When Mo₃N₄Nb [P6̄m2] is calculated with revPBE, the DOS at EF is 0.329 states/eV per atom.
We ran DFT-PBEsol on Al₂GaO₆Sc [Pmma] (Pmma ordering, 67% unlike pairs) and found that its relative energy E_rel (reference: Imm2 ordering) is 12.27 meV/atom.
When BiClHg₂ [R3m] is calculated with DFT-PBE, the average volume per atom is 38.2 Å³/atom.
When As₂CCa₂Sc₂ [P6̄m2] is calculated with DFT (r2SCAN), the lowest zone-centre optic mode frequency (negative when imaginary) is 76.41 cm^-1.
We ran DFT-PBE on strontium aluminum tantalate [P4/mmm] and found that its unit-cell edge length a is 3.962 angstrom, its lattice constant c is 7.891 angstrom, its calculated density is 6.423 g/cm^3, its mean NN distance is 2.103 angstrom, its minimum first-shell coordination distance d_min of Sr is 2.613 angstrom and its longest Sr–X distance (X = first-shell neighbor) is 2.992 angstrom.
When MoP₄TaW₂ [Pmm2] (+3% uniaxial deformation along [100]) is calculated with SevenNet-0 (machine-learned potential), the average volume per atom is 15.0 Å³/atom.
We ran MACE-MPA-0 (machine-learned potential) on Ba₂O₆RuTa [P4/mmm] and found that its average volume per atom is 14.0 Å³/atom.
We ran DFT-PBEsol on sodium iodide [Fm3̄m] and found that its effective mass of electrons is 0.26 mₑ.